compound  symmetry  case  method  remark  result
ZrC  Fm-3m  ruthenium diffusion via vacancies, substitutional on the C site, paired with a C vacancy, chemical potentials limited by the elemental phases or spontaneous vacancy formation, competing compounds neglected  RPBE on r2SCAN geometries  the same calculation in r2SCAN missed its lab check; diffusion in real samples may be far faster  activation energy of diffusion with equilibrium vacancies (Zr-rich) 1.51 eV; activation energy of diffusion with equilibrium vacancies (C-rich) 2.38 eV
Ta2C  P-3m1  molybdenum diffusion via vacancies, substitutional on the Ta site, paired with a Ta vacancy, chemical potentials limited by the elemental phases or spontaneous vacancy formation, competing compounds neglected  PBEsol on r2SCAN geometries  the same calculation in r2SCAN missed its lab check; diffusion in real samples may be far faster  activation energy of diffusion with equilibrium vacancies (Ta-rich) 8.95 eV; activation energy of diffusion with equilibrium vacancies (C-rich) 7.95 eV
TaSi2  P6222  silver diffusion via vacancies, substitutional on the Ta site, paired with a Ta vacancy, chemical potentials limited by the elemental phases or spontaneous vacancy formation, competing compounds neglected  optB86b-vdW on r2SCAN geometries  the same calculation in r2SCAN missed its lab check; an upper bound; a lower path may be missing; diffusion in real samples may be far faster  activation energy of diffusion with equilibrium vacancies (Ta-rich) 8.26 eV; activation energy of diffusion with equilibrium vacancies (Si-rich) 6.90 eV
TiSi2  Fddd  Ag migration by the vacancy mechanism, on Ti's site, paired with a vacancy of Ti, axes a < b < c, rich limits set by the pure elements or spontaneous vacancies, ignoring other compounds  optB86b-vdW on r2SCAN geometries  the same calculation in r2SCAN missed its lab check; an upper bound; diffusion in real samples may be far faster  activation energy of diffusion with equilibrium vacancies (Ti-rich) 7.59 eV; activation energy of diffusion with equilibrium vacancies (Si-rich) 5.94 eV
Nb  Im-3m  aluminum diffusion via vacancies, substitutional on the Nb site, paired with V_Nb  optB86b-vdW on r2SCAN geometries  the same calculation in r2SCAN missed its lab check on differences between solutes  activation energy of diffusion with equilibrium vacancies 3.25 eV; activation energy of diffusion at a fixed vacancy concentration 0.45 eV
Ta4N3  I4/mmm  W migration by the vacancy mechanism, an ordered alloy, on Ta's site, paired with a vacancy of Ta, rich limits set by the pure elements or spontaneous vacancies, ignoring other compounds  optB86b-vdW on r2SCAN geometries  the same calculation in r2SCAN missed its lab check; a lower path may be missing; diffusion in real samples may be far faster  activation energy of diffusion with equilibrium vacancies (Ta-rich) 4.65 eV; activation energy of diffusion with equilibrium vacancies (N-rich) 3.85 eV
Al2Cu  I4/mcm  ruthenium diffusion via vacancies, substitutional on the Al site, paired with an Al vacancy, chemical potentials limited by the elemental phases or spontaneous vacancy formation, competing compounds neglected  optB86b-vdW on r2SCAN geometries  the same calculation in r2SCAN missed its lab check; an upper bound; diffusion in real samples may be far faster  activation energy of diffusion with equilibrium vacancies (Cu-rich) 1.89 eV; activation energy of diffusion with equilibrium vacancies (Al-rich) 2.13 eV
MoN  Pnma  cobalt diffusion via vacancies, on the Mo site, paired with a V_Mo, axes b < c < a, rich limits from the pure elements or spontaneous vacancy formation, competing phases ignored  optB86b-vdW on r2SCAN geometries  the same calculation in r2SCAN missed its lab check; the perfect host can distort, which makes this less sure; diffusion in real samples may be far faster  activation energy of diffusion with equilibrium vacancies (Mo-rich) 3.34 eV; activation energy of diffusion with equilibrium vacancies (N-rich) 2.27 eV
W2C  P-31m  W migration by the vacancy mechanism, self-diffusion, rich limits set by the pure elements or spontaneous vacancies, ignoring other compounds  optB86b-vdW on r2SCAN geometries  the same calculation in r2SCAN missed its lab check; diffusion in real samples may be far faster  activation energy of diffusion with equilibrium vacancies (W-rich) 4.35 eV; activation energy of diffusion with equilibrium vacancies (C-rich) 4.27 eV
Cu  Fm-3m  copper vacancy hopping, diffusion of the material's own atoms  r²SCAN  -  activation energy of diffusion with equilibrium vacancies 1.97 eV
Al3Ti  I4/mmm  hafnium diffusion via vacancies, substitutional on the Al site, paired with an Al vacancy, chemical potentials limited by the elemental phases or spontaneous vacancy formation, competing compounds neglected  r²SCAN  this method missed its lab check; an upper bound; diffusion in real samples may be far faster  activation energy of diffusion with equilibrium vacancies (Ti-rich) 3.13 eV; activation energy of diffusion with equilibrium vacancies (Al-rich) 3.71 eV
WC  P-6m2  sodium diffusion via vacancies, substitutional on the W site, paired with a W vacancy, chemical potentials limited by the elemental phases or spontaneous vacancy formation, competing compounds neglected  PBEsol on r2SCAN geometries  the same calculation in r2SCAN missed its lab check; may not be converged with the cell's size; diffusion in real samples may be far faster  activation energy of diffusion with equilibrium vacancies (W-rich) 9.47 eV; activation energy of diffusion with equilibrium vacancies (C-rich) 8.98 eV